Simulation summary

GGA-PBEsol gives Al substituting for Cr in rock-salt CrN [Fm-3m] (6.25% Al) (remark: not the ground state) a lattice parameter along the a axis of 4.057 Å, an avg. dopant–NN distance (6 neighbors) of 1.999 Å and a relative variation of the volume per atom of 0.498 %. r²SCAN predicts that the point defect Y_Lu in tetragonal LuPt2Si2 [P4/nmm, No. 129] (1 in 8) has a lattice parameter along the a axis of 4.113 Å, a lattice parameter c of 9.932 Å, an avg. dopant–NN distance (16 neighbors) of 3.190 Å and a relative variation of the volume per atom of 0.314 %. r²SCAN predicts that orthorhombic Ta5Al3 [Fmmm, No. 69] has a lattice parameter along the a axis of 9.593 Å, a lattice parameter b of 9.593 Å and a lattice parameter c of 11.79 Å. r²SCAN predicts that the point defect Fe_In (next to 4 Sb) in orthorhombic In5P2AsSb2 [F222, No. 22] (1 in 15) has a lattice parameter along the a axis of 6.111 Å, a lattice parameter b of 6.110 Å, a lattice parameter c of 31.36 Å, an avg. dopant–NN distance (4 neighbors) of 2.580 Å and a relative variation of the volume per atom of -1.955 %.